Calculated properties

With r2SCAN meta-GGA, we obtain for dissolved Sb in cubic TiN (Fm-3m, cubic) (chemical-potential range limited by precipitation of the pure elements or by vacancies forming spontaneously, without other compounds as competing phases) (remark: this method missed its lab check) an equilibrium activation energy of diffusion by Ti vacancies, from its most stable site (Ti-rich) of 5.60 eV, an equilibrium activation energy of diffusion by N vacancies, from its most stable site (Ti-rich) of 3.67 eV, an equilibrium activation energy of diffusion by Ti vacancies, from its most stable site (N-rich) of 3.39 eV and an equilibrium activation energy of diffusion by N vacancies, from its most stable site (N-rich) of 10.32 eV.

Calculations on an Al–C defect pair (Al_Si–C_Si) in 4H-SiC (P63mc, hexagonal) (4H polytype, charge 0, spin 1/2, on the quasi-cubic site of Si and the quasi-cubic site of Si, about C1 symmetry, nucleus: C with 4 C at 1.59 to 1.68 Å, part of the defect, 1.59 Å from the atom with the most spin) with HSE06 hybrid DFT yield a principal ¹³C hyperfine value (smallest in size) of -15.7 MHz, a principal ¹³C hyperfine value (middle in size) of -18.7 MHz, a principal ¹³C hyperfine value (largest in size) of -19.6 MHz and a core-polarization part of the isotropic ¹³C hyperfine coupling of 0.89 MHz.

With RPBE on r²SCAN geometries, we obtain for a La substitutional on Si in hexagonal Pd2Si (P-62m, hexagonal) (lowest-energy inequivalent site) (remark: not checked against measurements) a solution energy (against bulk La and bulk Si) of 0.56 eV.

Calculations on the reactant complex of the gas-phase protolysis PtCl2(CO)2 + CH3CH2OH → Pt(CH3CH2O)Cl(CO)2 + HCl (singlet) with PBE0-D3(BJ)//ωB97X-D3(BJ) (remark: not checked against measurements) yield an enthalpy at 298 K relative to the separated reactants of -25.0 kJ/mol.

Calculations on the reaction HCN* → CH* + N* on Al/Ru-terminated RuAl(110) with r²SCAN+rVV10//rev-vdW-DF2 (remark: the same calculation in rev-vdW-DF2 missed its lab check; the slab's lower magnetic state isn't used) yield an activation barrier from the adsorbed reactant of 1.48 eV and an energy of the transition state relative to the gas-phase reactant of -1.10 eV.

With G0W0@ωB97X-D3(BJ)//ωB97X-D3(BJ), we obtain for gaseous CF2Cl2 (name: dichlorodifluoromethane) (remark: not checked against measurements) a binding energy of occupied level 10 (counted from the highest, with levels of like energy grouped) of 20.5 eV, a binding energy of occupied level 11 (counted from the highest, with levels of like energy grouped) of 22.9 eV, a binding energy of occupied level 12 (counted from the highest, with levels of like energy grouped) of 26.4 eV, a binding energy of occupied level 13 (counted from the highest, with levels of like energy grouped) of 28.7 eV, a binding energy of occupied level 14 (counted from the highest, with levels of like energy grouped) of 38.9 eV and a binding energy of occupied level 15 (counted from the highest, with levels of like energy grouped) of 40.8 eV.

With r²SCAN+rVV10, we obtain for wurtzite ZnO:Li (4.17% of cation sites) with compensating O vacancies (2.08% of O sites) (zero stress, one Zn46Li2O47 special quasirandom structure (SQS)) (remark: not checked against measurements) a lattice constant a of 3.230 Å and a lattice constant c of 5.193 Å.

Calculations on the thermal ALD process Ni(CH2CHCH2)(C5H5) → SiH3CH3 for NiSi on NiSi(010) with mixed Ni/Si termination, axes b < a < c (doses: 10 Pa for 2 s then 100 Pa for 10 s, with 5 s purges) with a mean-field microkinetic model on RPBE//rev-vdW-DF2 (worse than guessing on published processes) (remark: this model missed its lab check; growth from the precursor alone may be false; the precursor already loosens a ligand as it lands; the model has no sink for the precursor's carbon, so any that stays limits growth; saturation is unsure, as dense layers rebuild the surface; unlimited, CVD-like growth from an endless supply of gas, off the film's composition, with solid C favoured) yield a net Ni growth per cycle (400 °C) of 7.9 atoms/nm² and a net Si growth per cycle (400 °C) of 16 atoms/nm².